Relaxed structures from a DFT study of interstitial Ti inside the layer in free-standing monolayer TiS3

They can include metastable forms and reference structures, such as a clean host or a free molecule. Learned potentials proposed many of the starting structures, and made any amorphous part.

A slab (S144Ti49, net moment 4 μB), relaxed in r2SCAN+rVV10:
193
Lattice="20.407 0 0 0 20.027 0 0 0 22" pbc="T T F"
S 6.817 1.505 7.802
S 10.216 1.485 7.842
S 6.86 3.542 7.81
S 10.233 3.519 7.842
S 20.378 3.533 7.843
S 3.417 3.55 7.781
S 3.378 1.519 7.904
S 13.625 1.483 7.857
S 17.036 1.475 7.891
S 13.627 3.517 7.866
S 17.006 3.509 7.886
S 0.008 6.504 7.899
S 3.403 6.512 7.892
S 6.813 6.524 7.851
S 10.216 6.504 7.859
S 13.616 6.498 7.868
S 17.015 6.501 7.878
S 0.002 8.538 7.882
S 3.405 8.546 7.867
S 10.226 8.538 7.86
S 13.62 8.533 7.871
S 17.01 8.535 7.879
S 6.826 8.558 7.857
S 3.399 11.5 7.884
S 6.801 11.496 7.884
S 10.204 11.497 7.877
S 13.607 11.497 7.881
S 17.007 11.498 7.892
S 20.402 11.499 7.889
S 0.003 13.533 7.919
S 3.394 13.534 7.918
S 6.798 13.529 7.886
S 10.205 13.531 7.879
S 13.61 13.531 7.884
S 17.012 13.532 7.898
S 3.39 16.498 7.886
S 6.792 16.472 7.883
S 10.199 16.487 7.862
S 13.61 16.49 7.874
S 17.016 16.496 7.915
S 20.389 16.504 7.917
S 6.756 18.505 7.874
S 10.186 18.521 7.854
S 13.611 18.524 7.867
S 17.039 18.529 7.925
S 0.02 1.503 7.952
S 0.038 18.536 8.041
S 3.326 18.526 8.029
Ti 8.527 2.507 9.342
Ti 5.162 2.56 9.28
Ti 11.918 2.498 9.351
Ti 15.308 2.495 9.383
Ti 18.689 2.521 9.391
Ti 1.708 2.644 9.37
Ti 1.706 7.533 9.388
Ti 5.127 7.546 9.357
Ti 8.524 7.527 9.357
Ti 11.917 7.515 9.366
Ti 15.308 7.514 9.378
Ti 18.702 7.527 9.384
Ti 1.698 12.493 9.403
Ti 5.107 12.504 9.393
Ti 8.508 12.513 9.381
Ti 11.906 12.513 9.38
Ti 15.303 12.512 9.39
Ti 18.701 12.506 9.403
Ti 5.11 17.473 9.402
Ti 8.503 17.501 9.367
Ti 11.899 17.509 9.362
Ti 15.297 17.509 9.389
Ti 1.681 17.377 9.483
Ti 18.695 17.493 9.454
S 5.145 0.008 10.22
S 8.528 5.018 10.236
S 11.92 5.008 10.247
S 5.16 5.077 10.224
S 8.496 20.024 10.233
S 11.889 20.021 10.235
S 15.314 5.008 10.268
S 18.691 5.044 10.281
S 1.703 5.065 10.291
S 1.704 10.005 10.294
S 5.109 10.015 10.282
S 8.514 10.017 10.271
S 11.911 10.012 10.271
S 15.308 10.011 10.28
S 18.708 10.008 10.291
S 1.692 14.96 10.327
S 5.097 14.984 10.304
S 8.499 15.009 10.278
S 11.9 15.013 10.272
S 15.303 15.007 10.289
S 18.705 14.99 10.321
S 15.28 20.019 10.261
S 18.723 19.995 10.376
S 1.684 0.275 10.608
S 6.822 2.513 11.103
S 10.209 2.506 11.116
S 13.595 2.501 11.135
S 3.567 2.764 11.09
S 3.428 7.525 11.143
S 6.828 7.525 11.13
S 10.216 7.513 11.131
S 13.608 7.508 11.142
S 10.207 12.513 11.149
S 10.196 17.518 11.132
S 13.585 17.512 11.142
S 16.991 2.5 11.164
S 20.317 2.707 11.216
S 17.001 7.515 11.154
S 20.404 7.522 11.16
S 3.407 12.486 11.169
S 6.812 12.506 11.156
S 13.601 12.511 11.154
S 16.999 12.504 11.167
S 20.402 12.487 11.175
S 3.396 17.399 11.211
S 6.812 17.508 11.152
S 16.976 17.497 11.187
S 20.399 17.455 11.249
Ti 6.857 0.007 12.017
Ti 10.207 0.018 12.004
Ti 6.852 5.035 12.01
Ti 10.225 5.012 12.012
Ti 13.605 5.008 12.028
Ti 3.482 5.062 12.019
Ti 6.817 10.013 12.044
Ti 10.213 10.013 12.039
Ti 13.606 10.011 12.044
Ti 10.203 15.017 12.042
Ti 13.594 15.013 12.048
Ti 3.612 19.713 11.964
Ti 13.566 20.022 12.02
Ti 16.921 19.965 12.049
Ti 16.986 5.024 12.052
Ti 20.37 5.057 12.068
Ti 0.002 10.001 12.068
Ti 3.41 10.002 12.063
Ti 17.002 10.01 12.055
Ti 3.404 14.943 12.102
Ti 6.811 14.997 12.058
Ti 16.987 14.99 12.072
Ti 20.396 14.958 12.109
Ti 1.804 2.051 12.334
Ti 20.267 19.786 12.266
S 4.915 0.952 13.531
S 8.438 1.02 13.55
S 11.844 1.02 13.53
S 15.208 0.995 13.54
S 5.171 4.011 13.514
S 8.537 3.989 13.502
S 11.915 3.989 13.522
S 15.301 3.986 13.535
S 1.742 5.999 13.484
S 5.153 6.045 13.537
S 8.533 6.024 13.527
S 11.907 6.024 13.525
S 1.71 8.954 13.548
S 8.516 8.99 13.54
S 11.907 8.992 13.544
S 15.301 8.987 13.547
S 8.512 11.024 13.547
S 11.907 11.027 13.544
S 11.898 14.001 13.547
S 11.893 16.035 13.549
S 8.579 19.017 13.5
S 11.895 19.012 13.512
S 15.23 18.989 13.549
S 18.482 0.956 13.566
S 18.684 4.02 13.572
S 15.287 6.021 13.552
S 18.69 6.054 13.568
S 5.12 8.986 13.551
S 18.702 8.995 13.57
S 1.706 10.995 13.58
S 5.113 11.019 13.554
S 15.303 11.021 13.557
S 18.705 11.028 13.551
S 1.708 13.912 13.572
S 5.138 13.963 13.586
S 8.522 13.994 13.551
S 15.279 13.984 13.56
S 18.683 13.976 13.614
S 1.684 15.951 13.632
S 5.09 15.996 13.573
S 8.493 16.029 13.555
S 15.292 16.018 13.566
S 18.689 16.009 13.56
S 1.834 18.945 13.608
S 5.302 18.972 13.608
S 18.56 18.958 13.78
S 1.7 3.939 13.864
S 1.101 0.741 14.219

A slab (S144Ti49, net moment 2 μB), relaxed in r2SCAN+rVV10:
193
Lattice="20.407 0 0 0 20.027 0 0 0 22" pbc="T T F"
S 6.81 1.503 7.798
S 10.21 1.485 7.836
S 13.621 1.484 7.85
S 6.862 3.54 7.8
S 10.234 3.519 7.835
S 20.382 3.535 7.832
S 3.42 3.553 7.777
S 6.812 6.52 7.846
S 6.827 8.554 7.849
S 0.017 1.504 7.949
S 3.375 1.521 7.896
S 17.033 1.475 7.882
S 13.626 3.518 7.858
S 17.003 3.51 7.874
S 0.006 6.503 7.894
S 3.401 6.512 7.885
S 10.214 6.502 7.852
S 13.614 6.498 7.86
S 17.011 6.504 7.866
S 0.003 8.537 7.869
S 3.407 8.545 7.859
S 10.226 8.537 7.852
S 13.618 8.533 7.862
S 17.007 8.539 7.867
S 3.399 11.5 7.877
S 6.802 11.494 7.879
S 10.205 11.497 7.872
S 13.608 11.498 7.877
S 17.007 11.5 7.887
S 20.402 11.499 7.885
S 0.006 13.533 7.912
S 3.398 13.534 7.913
S 6.801 13.527 7.88
S 10.207 13.531 7.874
S 13.612 13.532 7.878
S 17.015 13.534 7.893
S 3.386 16.499 7.884
S 6.795 16.472 7.878
S 10.202 16.488 7.858
S 13.612 16.492 7.872
S 17.018 16.499 7.914
S 20.39 16.506 7.921
S 6.763 18.506 7.874
S 10.191 18.523 7.855
S 13.616 18.527 7.867
S 17.044 18.534 7.927
S 0.044 18.538 8.046
S 3.331 18.528 8.037
Ti 8.526 2.508 9.336
Ti 11.915 2.499 9.346
Ti 5.164 2.566 9.276
Ti 15.305 2.497 9.375
Ti 18.682 2.529 9.38
Ti 1.711 2.649 9.357
Ti 1.706 7.532 9.378
Ti 5.127 7.542 9.351
Ti 8.523 7.524 9.351
Ti 11.915 7.514 9.359
Ti 15.306 7.515 9.368
Ti 18.698 7.529 9.372
Ti 1.699 12.492 9.398
Ti 5.109 12.502 9.387
Ti 8.51 12.511 9.375
Ti 11.907 12.513 9.374
Ti 15.304 12.513 9.385
Ti 18.702 12.506 9.398
Ti 5.116 17.47 9.397
Ti 8.507 17.501 9.363
Ti 11.901 17.511 9.359
Ti 15.297 17.513 9.387
Ti 1.682 17.379 9.487
Ti 18.693 17.497 9.453
S 5.137 0 10.221
S 8.528 5.017 10.23
S 11.919 5.008 10.241
S 5.161 5.074 10.218
S 8.493 20.021 10.23
S 11.888 20.02 10.232
S 15.311 5.01 10.259
S 18.681 5.046 10.263
S 1.706 5.065 10.283
S 1.704 10.006 10.286
S 5.109 10.014 10.274
S 8.514 10.016 10.264
S 11.911 10.013 10.264
S 15.308 10.013 10.272
S 18.708 10.01 10.282
S 1.693 14.962 10.323
S 5.099 14.982 10.298
S 8.501 15.009 10.272
S 11.902 15.014 10.267
S 15.304 15.01 10.285
S 18.705 14.992 10.317
S 15.281 20.018 10.259
S 18.725 19.995 10.377
S 1.682 0.272 10.601
S 6.82 2.511 11.1
S 10.207 2.505 11.112
S 13.595 2.501 11.13
S 3.564 2.757 11.086
S 3.426 7.522 11.137
S 6.826 7.525 11.124
S 10.215 7.513 11.125
S 13.608 7.51 11.134
S 17.001 7.518 11.144
S 20.403 7.522 11.149
S 10.208 12.514 11.144
S 13.602 12.513 11.148
S 6.815 17.507 11.148
S 10.199 17.518 11.129
S 13.589 17.514 11.14
S 16.99 2.502 11.157
S 20.32 2.716 11.196
S 3.408 12.485 11.163
S 6.814 12.506 11.15
S 16.999 12.505 11.161
S 20.404 12.487 11.169
S 3.409 17.397 11.206
S 16.981 17.5 11.186
S 20.405 17.452 11.248
Ti 6.855 0.011 12.014
Ti 10.208 0.023 12.001
Ti 13.568 0.001 12.017
Ti 6.854 5.036 12.006
Ti 10.224 5.012 12.007
Ti 13.604 5.007 12.022
Ti 16.981 5.023 12.043
Ti 3.487 5.06 12.015
Ti 20.356 5.06 12.042
Ti 6.818 10.01 12.037
Ti 10.213 10.011 12.033
Ti 13.606 10.01 12.037
Ti 17.001 10.008 12.047
Ti 10.206 15.017 12.037
Ti 13.596 15.014 12.043
Ti 3.607 19.716 11.966
Ti 16.926 19.97 12.049
Ti 0.001 10 12.059
Ti 3.411 9.998 12.054
Ti 3.408 14.941 12.096
Ti 6.814 14.996 12.051
Ti 16.989 14.991 12.068
Ti 20.397 14.957 12.104
Ti 1.799 2.038 12.32
Ti 20.274 19.783 12.269
S 4.914 0.952 13.531
S 8.436 1.023 13.547
S 11.846 1.023 13.527
S 15.213 1 13.538
S 5.183 4.007 13.505
S 8.541 3.99 13.498
S 11.918 3.989 13.518
S 15.307 3.987 13.531
S 1.722 5.97 13.49
S 5.145 6.04 13.54
S 8.53 6.024 13.526
S 11.904 6.024 13.52
S 15.282 6.022 13.544
S 1.712 8.945 13.526
S 5.122 8.982 13.542
S 8.518 8.988 13.531
S 11.909 8.991 13.536
S 15.303 8.985 13.538
S 5.111 11.016 13.548
S 8.511 11.022 13.542
S 11.906 11.025 13.539
S 15.302 11.02 13.55
S 18.703 11.028 13.542
S 8.526 13.994 13.544
S 11.901 14.001 13.541
S 8.494 16.028 13.549
S 11.894 16.036 13.543
S 8.576 19.019 13.495
S 11.893 19.016 13.508
S 15.228 18.993 13.545
S 18.491 0.964 13.563
S 18.7 4.024 13.561
S 18.678 6.057 13.554
S 18.705 8.995 13.562
S 1.704 10.983 13.583
S 1.713 13.907 13.564
S 5.143 13.961 13.579
S 15.282 13.984 13.555
S 18.687 13.977 13.611
S 1.687 15.944 13.63
S 5.092 15.994 13.567
S 15.292 16.019 13.562
S 18.69 16.01 13.554
S 1.835 18.933 13.611
S 5.299 18.97 13.604
S 18.558 18.965 13.784
S 1.749 3.925 13.868
S 1.113 0.729 14.223

A slab (S144Ti49, charge +1, net moment 1 μB), relaxed in r2SCAN+rVV10:
193
Lattice="20.407 0 0 0 20.027 0 0 0 22" pbc="T T F"
S 0 1.449 8
S -0.001 18.558 7.999
S 3.473 1.518 8.213
S 16.933 1.518 8.213
S 3.485 3.553 8.22
S 16.924 3.553 8.218
S 0 6.483 8.237
S 3.408 6.494 8.248
S 16.998 6.494 8.248
S 0 8.525 8.242
S 3.41 8.527 8.249
S 16.998 8.527 8.248
S 0 11.483 8.243
S 3.41 11.482 8.249
S 16.997 11.481 8.249
S 0 13.525 8.236
S 3.41 13.514 8.248
S 16.998 13.514 8.247
S 3.485 16.455 8.218
S 16.922 16.455 8.219
S 3.475 18.49 8.212
S 16.934 18.49 8.213
S 6.832 1.481 8.276
S 10.203 1.481 8.28
S 13.574 1.481 8.277
S 6.849 3.516 8.266
S 10.204 3.515 8.281
S 13.56 3.516 8.265
S 6.808 6.487 8.264
S 10.203 6.486 8.269
S 13.599 6.487 8.265
S 6.811 8.521 8.26
S 10.204 8.519 8.266
S 13.596 8.52 8.259
S 6.812 11.489 8.259
S 10.204 11.49 8.267
S 13.596 11.489 8.259
S 6.808 13.522 8.265
S 10.204 13.523 8.269
S 13.599 13.522 8.265
S 6.848 16.492 8.265
S 10.204 16.493 8.281
S 13.559 16.492 8.266
S 6.833 18.528 8.277
S 10.204 18.528 8.281
S 13.575 18.528 8.277
S 0.001 3.506 8.355
S 0.001 16.501 8.356
Ti 1.837 2.514 9.713
Ti 18.57 2.514 9.712
Ti 1.705 7.508 9.732
Ti 18.702 7.509 9.732
Ti 1.705 12.5 9.732
Ti 18.702 12.5 9.732
Ti 1.838 17.493 9.712
Ti 18.57 17.493 9.712
Ti 5.17 2.515 9.769
Ti 8.524 2.501 9.786
Ti 11.883 2.501 9.786
Ti 15.237 2.516 9.769
Ti 5.112 7.509 9.756
Ti 8.508 7.505 9.768
Ti 11.899 7.505 9.768
Ti 15.295 7.509 9.756
Ti 5.112 12.499 9.756
Ti 8.508 12.504 9.768
Ti 11.9 12.504 9.768
Ti 15.295 12.5 9.756
Ti 5.171 17.493 9.769
Ti 8.524 17.508 9.787
Ti 11.884 17.508 9.787
Ti 15.237 17.493 9.769
Ti 0 20.017 9.865
S 1.702 4.985 10.634
S 18.705 4.985 10.633
S 1.701 10.004 10.641
S 18.706 10.004 10.641
S 1.702 15.023 10.633
S 18.705 15.023 10.633
S 2.106 20.019 10.587
S 18.301 20.018 10.586
S 5.119 5.004 10.655
S 8.508 5.004 10.672
S 11.899 5.004 10.672
S 15.289 5.004 10.655
S 5.107 10.004 10.651
S 8.505 10.004 10.662
S 11.902 10.004 10.662
S 15.301 10.004 10.651
S 5.119 15.005 10.655
S 8.509 15.005 10.673
S 11.899 15.005 10.673
S 15.289 15.005 10.655
S 5.172 20.018 10.69
S 8.52 20.018 10.676
S 11.888 20.018 10.677
S 15.235 20.018 10.69
S 0 2.168 11.327
S 0 17.843 11.326
S 3.432 2.515 11.536
S 16.976 2.515 11.536
S 0 7.513 11.508
S 3.397 7.502 11.514
S 6.802 7.505 11.534
S 10.203 7.504 11.541
S 13.605 7.505 11.534
S 17.01 7.502 11.514
S 0 12.495 11.508
S 3.397 12.506 11.514
S 6.802 12.504 11.534
S 10.204 12.504 11.541
S 13.605 12.504 11.534
S 17.011 12.506 11.514
S 3.432 17.493 11.536
S 16.976 17.494 11.536
S 6.815 2.504 11.562
S 10.204 2.501 11.567
S 13.592 2.504 11.562
S 6.815 17.504 11.562
S 10.204 17.508 11.567
S 13.592 17.504 11.562
Ti 3.417 5.017 12.413
Ti 6.812 5.007 12.441
Ti 10.204 5.006 12.448
Ti 13.595 5.007 12.441
Ti 16.991 5.017 12.412
Ti 0 5.105 12.367
Ti 0 10.004 12.412
Ti 3.403 10.004 12.412
Ti 6.805 10.004 12.428
Ti 10.204 10.004 12.435
Ti 13.602 10.004 12.428
Ti 17.004 10.004 12.412
Ti 0 14.902 12.366
Ti 3.416 14.991 12.413
Ti 6.812 15.002 12.441
Ti 10.204 15.003 12.449
Ti 13.595 15.001 12.441
Ti 16.991 14.991 12.413
Ti 0.001 20.018 12.543
Ti 3.517 20.018 12.535
Ti 6.852 20.018 12.458
Ti 10.204 20.018 12.455
Ti 13.556 20.018 12.458
Ti 16.89 20.018 12.535
S 1.648 3.977 13.823
S 18.758 3.977 13.823
S 1.648 16.032 13.822
S 18.758 16.031 13.822
S 5.074 3.996 13.93
S 8.496 3.992 13.949
S 11.911 3.992 13.949
S 15.333 3.996 13.93
S 1.713 6.007 13.932
S 5.108 6.028 13.925
S 8.504 6.026 13.943
S 11.903 6.026 13.943
S 15.3 6.029 13.926
S 18.694 6.007 13.932
S 1.698 8.988 13.909
S 5.094 8.988 13.92
S 8.5 8.988 13.931
S 11.907 8.988 13.931
S 15.313 8.988 13.919
S 18.709 8.988 13.909
S 1.698 11.021 13.91
S 5.094 11.021 13.919
S 8.5 11.021 13.931
S 11.907 11.021 13.931
S 15.313 11.021 13.919
S 18.709 11.02 13.91
S 1.713 14.002 13.933
S 5.107 13.98 13.926
S 8.504 13.983 13.943
S 11.903 13.983 13.943
S 15.301 13.98 13.926
S 18.695 14.001 13.933
S 5.074 16.013 13.93
S 8.496 16.017 13.949
S 11.911 16.017 13.949
S 15.333 16.013 13.93
S 1.751 1.01 13.977
S 5.174 1.012 14.001
S 8.525 1.009 13.964
S 11.882 1.008 13.964
S 15.234 1.012 14.001
S 18.657 1.01 13.976
S 1.752 19 13.978
S 5.174 18.998 14.001
S 8.525 19.001 13.964
S 11.883 19 13.964
S 15.234 18.998 14.001
S 18.657 19 13.978

A slab (S144Ti49, charge +1, net moment 3 μB), relaxed in r2SCAN+rVV10:
193
Lattice="20.407 0 0 0 20.027 0 0 0 22" pbc="T T F"
S 0.601 1.754 7.781
S 20.362 18.587 8.13
S 3.547 3.549 8.225
S 3.627 1.524 8.435
S 16.81 3.536 8.403
S 20.272 3.568 8.397
S 3.42 6.502 8.448
S 6.817 6.494 8.442
S 17.017 6.515 8.436
S 0.017 6.564 8.374
S 3.423 8.535 8.394
S 6.827 8.528 8.448
S 16.969 8.548 8.424
S 20.399 8.6 8.439
S 20.402 11.528 8.418
S 3.404 13.516 8.439
S 3.427 16.456 8.448
S 3.413 18.488 8.44
S 6.901 1.486 8.466
S 10.266 1.463 8.475
S 13.674 1.461 8.457
S 17.198 1.53 8.472
S 6.875 3.519 8.457
S 10.211 3.496 8.493
S 13.53 3.491 8.507
S 10.215 6.477 8.459
S 13.614 6.483 8.454
S 10.209 8.511 8.461
S 13.585 8.517 8.457
S 3.404 11.484 8.458
S 6.805 11.492 8.452
S 10.2 11.487 8.463
S 13.595 11.489 8.46
S 16.995 11.495 8.454
S 6.806 13.526 8.463
S 10.2 13.52 8.466
S 13.591 13.522 8.469
S 16.987 13.526 8.458
S 20.398 13.564 8.473
S 6.824 16.49 8.458
S 10.202 16.488 8.483
S 13.576 16.487 8.478
S 16.959 16.47 8.465
S 20.381 16.547 8.515
S 6.803 18.525 8.472
S 10.19 18.522 8.485
S 13.565 18.521 8.505
S 16.923 18.502 8.496
Ti 20.31 0.447 9.678
Ti 1.84 2.719 9.739
Ti 5.121 7.521 9.933
Ti 15.296 7.515 9.948
Ti 1.714 7.553 9.897
Ti 18.703 7.567 9.904
Ti 1.701 12.512 9.939
Ti 18.697 12.512 9.944
Ti 5.184 2.542 9.955
Ti 8.539 2.486 9.984
Ti 11.898 2.463 10
Ti 15.251 2.472 9.988
Ti 18.503 2.784 10.04
Ti 8.514 7.5 9.957
Ti 11.903 7.495 9.963
Ti 5.107 12.503 9.952
Ti 8.502 12.502 9.963
Ti 11.894 12.5 9.967
Ti 15.289 12.501 9.962
Ti 1.755 17.454 9.954
Ti 5.128 17.488 9.957
Ti 8.504 17.504 9.979
Ti 11.88 17.498 9.994
Ti 15.25 17.476 9.995
Ti 18.616 17.452 9.986
S 5.129 5.013 10.818
S 1.708 5.057 10.758
S 18.707 5.11 10.796
S 1.705 10.024 10.832
S 5.11 10.007 10.841
S 18.701 10.025 10.837
S 1.705 14.992 10.849
S 1.791 19.804 10.798
S 5.115 20.011 10.846
S 8.521 4.998 10.862
S 11.912 4.993 10.872
S 15.299 5.003 10.853
S 8.507 10 10.854
S 11.9 9.998 10.858
S 15.295 10.005 10.851
S 5.107 14.996 10.857
S 8.499 15.003 10.868
S 11.892 14.999 10.877
S 15.28 14.987 10.877
S 18.68 14.991 10.863
S 18.542 19.76 10.912
S 8.512 20.011 10.872
S 11.898 20.007 10.89
S 15.286 20.001 10.903
S 0.02 2.211 11.41
S 3.389 2.518 11.632
S 6.831 2.495 11.744
S 0.009 7.547 11.679
S 3.404 7.519 11.686
S 6.806 7.502 11.718
S 10.207 7.497 11.734
S 13.607 7.501 11.729
S 17.009 7.526 11.703
S 3.4 12.503 11.718
S 6.8 12.499 11.729
S 10.197 12.499 11.737
S 13.594 12.495 11.737
S 16.999 12.497 11.726
S 20.403 12.507 11.713
S 3.424 17.467 11.737
S 6.795 17.504 11.743
S 20.402 17.453 11.714
S 10.221 2.492 11.77
S 13.613 2.49 11.772
S 16.966 2.485 11.784
S 16.947 17.438 11.783
S 10.188 17.504 11.762
S 13.579 17.495 11.772
Ti 0.021 5.131 12.519
Ti 3.42 5.017 12.554
Ti 6.814 5.002 12.617
Ti 10.207 5.002 12.644
Ti 13.6 5.011 12.639
Ti 16.991 5.04 12.606
Ti 0.002 10.02 12.605
Ti 3.407 10.007 12.605
Ti 6.805 10 12.619
Ti 10.201 10 12.629
Ti 13.598 10.001 12.627
Ti 17 10.01 12.614
Ti 3.409 14.984 12.63
Ti 6.802 14.996 12.635
Ti 10.192 14.997 12.645
Ti 20.402 14.981 12.621
Ti 20.396 19.871 12.647
Ti 3.429 19.988 12.625
Ti 6.805 20.014 12.628
Ti 13.583 14.986 12.652
Ti 16.98 14.968 12.651
Ti 16.942 19.95 12.728
Ti 10.192 20.011 12.658
Ti 13.579 20.003 12.667
S 1.66 3.976 13.957
S 18.777 3.984 13.963
S 1.685 0.983 14.054
S 5.078 1.01 14.119
S 18.728 0.964 14.11
S 5.068 3.981 14.076
S 8.494 3.987 14.135
S 11.918 3.99 14.146
S 15.346 4.007 14.127
S 1.72 6.007 14.08
S 5.095 6.015 14.09
S 8.5 6.021 14.129
S 11.91 6.024 14.141
S 15.315 6.041 14.119
S 18.723 6.012 14.114
S 1.696 8.981 14.089
S 5.094 8.98 14.108
S 8.497 8.982 14.124
S 11.902 8.982 14.128
S 15.309 8.985 14.121
S 18.712 8.979 14.087
S 1.706 11.014 14.116
S 5.101 11.013 14.115
S 8.5 11.015 14.125
S 11.904 11.015 14.129
S 15.307 11.018 14.121
S 18.709 11.011 14.123
S 1.697 13.976 14.127
S 5.099 13.974 14.132
S 8.489 13.979 14.139
S 11.882 13.974 14.149
S 18.703 13.967 14.137
S 1.693 16.009 14.107
S 5.095 16.008 14.133
S 8.492 16.013 14.141
S 11.892 16.008 14.149
S 18.705 16 14.115
S 5.104 19.002 14.128
S 8.482 18.994 14.144
S 8.486 1 14.151
S 11.893 0.999 14.165
S 15.291 0.981 14.204
S 15.282 13.957 14.151
S 15.294 15.99 14.155
S 1.726 18.979 14.164
S 11.876 18.993 14.166
S 15.248 18.972 14.2
S 18.689 18.96 14.219

A slab (S144Ti49, charge +1, net moment 1 μB), relaxed in r2SCAN+rVV10:
193
Lattice="20.407 0 0 0 20.027 0 0 0 22" pbc="T T F"
S 0.588 1.758 7.777
S 20.381 18.583 8.132
S 3.546 3.547 8.225
S 3.624 1.522 8.435
S 16.809 3.535 8.406
S 20.272 3.573 8.409
S 6.816 6.493 8.444
S 17.017 6.514 8.437
S 0.018 6.563 8.375
S 3.422 8.534 8.397
S 6.826 8.527 8.45
S 16.969 8.546 8.426
S 20.397 8.599 8.443
S 20.403 11.527 8.419
S 3.405 13.515 8.441
S 3.427 16.455 8.448
S 3.419 18.488 8.444
S 6.9 1.485 8.468
S 10.264 1.463 8.477
S 13.67 1.462 8.458
S 17.187 1.527 8.471
S 6.873 3.518 8.46
S 10.21 3.496 8.496
S 13.528 3.492 8.509
S 3.42 6.501 8.45
S 10.214 6.477 8.461
S 13.614 6.483 8.455
S 10.208 8.511 8.463
S 13.585 8.517 8.459
S 3.405 11.483 8.46
S 6.805 11.492 8.454
S 10.2 11.487 8.465
S 13.594 11.489 8.462
S 16.994 11.493 8.456
S 6.806 13.525 8.465
S 10.2 13.521 8.468
S 13.592 13.523 8.47
S 16.988 13.525 8.457
S 20.399 13.562 8.474
S 6.824 16.49 8.462
S 10.202 16.488 8.486
S 13.575 16.487 8.481
S 16.956 16.468 8.47
S 20.378 16.545 8.518
S 6.806 18.525 8.475
S 10.191 18.522 8.488
S 13.567 18.522 8.506
S 16.93 18.501 8.495
Ti 20.322 0.445 9.675
Ti 1.837 2.718 9.741
Ti 5.12 7.521 9.936
Ti 15.295 7.514 9.95
Ti 1.713 7.552 9.9
Ti 18.702 7.564 9.906
Ti 1.701 12.51 9.941
Ti 18.697 12.511 9.945
Ti 5.18 2.54 9.957
Ti 8.537 2.485 9.986
Ti 11.896 2.463 10.002
Ti 15.249 2.472 9.989
Ti 18.507 2.766 10.036
Ti 8.513 7.5 9.959
Ti 11.902 7.495 9.964
Ti 5.107 12.503 9.955
Ti 8.503 12.502 9.965
Ti 11.894 12.5 9.969
Ti 15.29 12.501 9.963
Ti 1.758 17.452 9.954
Ti 5.131 17.487 9.96
Ti 8.505 17.504 9.982
Ti 11.881 17.5 9.996
Ti 15.249 17.478 9.995
Ti 18.611 17.452 9.99
S 5.127 5.012 10.821
S 1.708 5.056 10.761
S 18.704 5.102 10.8
S 1.705 10.023 10.834
S 5.109 10.006 10.843
S 18.701 10.024 10.839
S 1.792 19.81 10.799
S 5.113 20.01 10.848
S 8.52 4.998 10.864
S 11.91 4.994 10.873
S 15.297 5.003 10.855
S 8.506 10 10.856
S 11.9 9.998 10.859
S 15.295 10.005 10.852
S 1.706 14.992 10.85
S 5.108 14.996 10.859
S 8.5 15.003 10.87
S 11.892 15 10.879
S 15.28 14.988 10.878
S 18.679 14.99 10.863
S 18.543 19.768 10.908
S 8.51 20.011 10.875
S 11.896 20.007 10.892
S 15.283 20.001 10.901
S 0.022 2.209 11.415
S 3.391 2.517 11.635
S 6.831 2.495 11.746
S 0.008 7.545 11.681
S 3.403 7.519 11.689
S 6.805 7.502 11.72
S 10.206 7.498 11.736
S 13.607 7.502 11.73
S 17.009 7.525 11.704
S 3.4 12.503 11.72
S 6.8 12.499 11.731
S 10.197 12.499 11.739
S 13.595 12.496 11.738
S 16.999 12.498 11.727
S 20.403 12.507 11.714
S 3.422 17.465 11.737
S 6.796 17.503 11.747
S 20.404 17.457 11.711
S 10.221 2.493 11.772
S 13.613 2.491 11.773
S 16.966 2.489 11.783
S 16.951 17.439 11.784
S 10.19 17.504 11.765
S 13.583 17.495 11.774
Ti 0.018 5.129 12.52
Ti 3.418 5.016 12.557
Ti 6.813 5.002 12.619
Ti 10.206 5.002 12.646
Ti 13.6 5.011 12.641
Ti 16.991 5.039 12.608
Ti 0.002 10.019 12.606
Ti 3.406 10.006 12.607
Ti 6.805 10 12.621
Ti 10.201 10 12.631
Ti 13.598 10.001 12.629
Ti 16.999 10.009 12.616
Ti 3.408 14.984 12.631
Ti 6.802 14.996 12.638
Ti 10.193 14.997 12.647
Ti 20.401 14.982 12.621
Ti 3.43 19.991 12.629
Ti 6.807 20.015 12.631
Ti 13.584 14.986 12.654
Ti 16.98 14.969 12.652
Ti 20.396 19.879 12.652
Ti 10.195 20.012 12.661
Ti 13.584 20.005 12.668
Ti 16.948 19.954 12.724
S 1.657 3.972 13.957
S 18.776 3.984 13.968
S 1.684 0.981 14.07
S 5.078 1.011 14.123
S 18.726 0.968 14.115
S 5.066 3.981 14.08
S 8.493 3.987 14.136
S 11.916 3.99 14.147
S 15.344 4.007 14.129
S 1.718 6.004 14.085
S 5.094 6.015 14.092
S 8.499 6.021 14.131
S 11.909 6.024 14.142
S 15.314 6.041 14.121
S 18.722 6.013 14.115
S 1.696 8.979 14.089
S 5.094 8.98 14.111
S 8.497 8.982 14.125
S 11.902 8.982 14.129
S 15.309 8.986 14.122
S 18.711 8.98 14.09
S 1.705 11.012 14.118
S 5.1 11.013 14.116
S 8.5 11.015 14.126
S 11.904 11.015 14.13
S 15.307 11.018 14.122
S 18.708 11.012 14.122
S 1.697 13.975 14.125
S 5.098 13.975 14.135
S 8.49 13.979 14.142
S 18.705 13.969 14.139
S 1.69 16.008 14.111
S 5.094 16.009 14.135
S 8.492 16.013 14.144
S 18.705 16.002 14.115
S 5.105 19.004 14.133
S 8.484 18.995 14.146
S 8.486 1.001 14.154
S 11.895 0.999 14.168
S 15.293 0.983 14.204
S 11.884 13.975 14.151
S 15.284 13.958 14.152
S 11.892 16.009 14.151
S 15.294 15.99 14.157
S 1.731 18.977 14.16
S 11.879 18.993 14.168
S 15.253 18.975 14.2
S 18.69 18.964 14.223
